DFT results

Calculations on the gas-phase dissociative electron attachment e⁻ + MoOCl(NH2) → MoCl(NH2)⁻ + O with ωB97M-V//ωB97X-D3(BJ) (remark: not checked against measurements; a ground state's spin is unsure) yield a thermodynamic threshold energy at 0 K of 5.29 eV.
Calculations on the gas-phase dissociative electron attachment e⁻ + RuCl3(OH) → RuCl3 + OH⁻ with PBE0-D3(BJ)//ωB97X-D3(BJ) (remark: not checked against measurements) yield a thermodynamic threshold energy at 0 K of 0.93 eV.
With r²SCAN-D4//ωB97X-D3(BJ), we obtain for Br⁻ formation from gaseous GeFBr₃ by electron-induced ion-pair dissociation, leaving GeFBr₂⁺ (remark: not checked against measurements) a thermodynamic threshold energy at 0 K of 8.43 eV.
With B2GP-PLYP-D3(BJ)//ωB97X-D3(BJ), we obtain for the gas-phase dissociative ionization e⁻ + SnCl3(NEtMe) → SnCl2(NEtMe)⁺ + Cl + 2 e⁻ (remark: not checked against measurements) a thermodynamic threshold energy at 0 K of 11.09 eV.
Calculations on the gas-phase DI process e⁻ + WCl₅(C₂H₄) → 2e⁻ + WCl₅⁺ + C₂H₄ with ωB97M-V//ωB97X-D3(BJ) (remark: not checked against measurements) yield a thermodynamic threshold energy at 0 K of 9.15 eV.
With PBE0-D3(BJ)//ωB97X-D3(BJ), we obtain for LuF⁺ formation from gas-phase LuOF (e⁻ + LuOF → LuF⁺ + O + 2e⁻) (remark: not checked against measurements) a thermodynamic threshold energy at 0 K of 12.13 eV.
With ωB97M-V//ωB97X-D3(BJ), we obtain for the gas-phase dissociative ionization e⁻ + MoPhCl5 → MoCl5⁺ + Ph + 2 e⁻ (remark: not checked against measurements) a thermodynamic threshold energy at 0 K of 10.09 eV.
With B2GP-PLYP-D3(BJ)//ωB97X-D3(BJ), we obtain for dissociative electron attachment to gas-phase IrF₂(NH₂) forming NH₂⁻ and IrF₂ (remark: not checked against measurements) a thermodynamic threshold energy at 0 K of 2.10 eV.
Calculations on the gas-phase ion-pair formation e⁻ + BCl(NMe2) → B(NMe2)⁺ + Cl⁻ + e⁻ with PBE0-D3(BJ)//ωB97X-D3(BJ) (remark: not checked against measurements) yield a thermodynamic threshold energy at 0 K of 8.67 eV.
With PBE0-D3(BJ)//ωB97X-D3(BJ), we obtain for the gas-phase dissociative ionization e⁻ + SnMe(NMe2)2 → SnMe(NMe2)⁺ + NMe2 + 2 e⁻ (remark: not checked against measurements) a thermodynamic threshold energy at 0 K of 8.37 eV.
With B2GP-PLYP-D3(BJ)//ωB97X-D3(BJ), we obtain for the Sc⁺ + S⁻ ion-pair channel in gas-phase electron–ScS collisions (remark: not checked against measurements) a thermodynamic threshold energy at 0 K of 9.31 eV.
Calculations on the gas-phase dissociative ionization e⁻ + TaCpCl4 → TaCpCl3⁺ + Cl + 2 e⁻ with r²SCAN-D4//ωB97X-D3(BJ) (remark: not checked against measurements) yield a thermodynamic threshold energy at 0 K of 9.67 eV.
With r²SCAN-D4//ωB97X-D3(BJ), we obtain for the gas-phase dissociative ionization e⁻ + tBuNH2 → (CH3)2CNH2 + CH3⁺ + 2 e⁻ (parent molecule: tert-butylamine) a thermodynamic threshold energy at 0 K of 13.18 eV.
Calculations on the gas-phase dissociative electron attachment e⁻ + nBu → nPr⁻ + CH2 (parent molecule: butyl radical) with PBE0-D3(BJ)//ωB97X-D3(BJ) (remark: not checked against measurements) yield a thermodynamic threshold energy at 0 K of 4.34 eV.
Calculations on the capture of a free electron by vapor-phase ZnCl(O₂CH) with dissociation to ZnCl⁻ + O₂CH with B2GP-PLYP-D3(BJ)//ωB97X-D3(BJ) (remark: not checked against measurements) yield a thermodynamic threshold energy at 0 K of 2.43 eV.
With r²SCAN-D4//ωB97X-D3(BJ), we obtain for SnCl⁺ formation from gas-phase SnHCl (e⁻ + SnHCl → SnCl⁺ + H + 2e⁻) (remark: not checked against measurements) a thermodynamic threshold energy at 0 K of 9.70 eV.
With ωB97M-V//ωB97X-D3(BJ), we obtain for the gas-phase dissociative ionization e⁻ + TiF3(NH3) → TiF2(NH3)⁺ + F + 2 e⁻ (remark: not checked against measurements) a thermodynamic threshold energy at 0 K of 12.54 eV.
With CCSD(T)//ωB97X-D3(BJ), we obtain for dissociative electron attachment to gas-phase SiH₂(CF₃) forming CF₃⁻ and SiH₂ (remark: not checked against measurements) a thermodynamic threshold energy at 0 K of 0.84 eV.
With ωB97M-V//ωB97X-D3(BJ), we obtain for the gas-phase dissociative electron attachment e⁻ + VO(NH2) → VO⁻ + NH2 (remark: not checked against measurements) a thermodynamic threshold energy at 0 K of 2.29 eV.
Calculations on the gas-phase dissociative electron attachment e⁻ + AsH(OMe) → AsH⁻ + OCH3 with CCSD(T)//ωB97X-D3(BJ) (remark: not checked against measurements) yield a thermodynamic threshold energy at 0 K of 1.76 eV.
With PBE0-D3(BJ)//ωB97X-D3(BJ), we obtain for the gas-phase dissociative ionization e⁻ + ClCO → CO⁺ + Cl + 2 e⁻ (remark: not checked against measurements) a thermodynamic threshold energy at 0 K of 14.65 eV.
Calculations on the gas-phase DI process e⁻ + FeCl(CO)₂ → 2e⁻ + FeCl(CO)⁺ + CO with B2GP-PLYP-D3(BJ)//ωB97X-D3(BJ) (remark: not checked against measurements; a ground state's spin is unsure; spin-contaminated) yield a thermodynamic threshold energy at 0 K of 8.80 eV.
With r²SCAN-D4//ωB97X-D3(BJ), we obtain for the gas-phase DI process e⁻ + Ni(O₂CH)₂ → 2e⁻ + Ni(O₂CH)⁺ + O₂CH (remark: not checked against measurements; a ground state's spin is unsure) a thermodynamic threshold energy at 0 K of 12.34 eV.
Calculations on the gas-phase dissociative ionization e⁻ + GeMe3(NSi2H6) → GeMe2(NSi2H6)⁺ + CH3 + 2 e⁻ with PBE0-D3(BJ)//ωB97X-D3(BJ) (remark: not checked against measurements) yield a thermodynamic threshold energy at 0 K of 9.42 eV.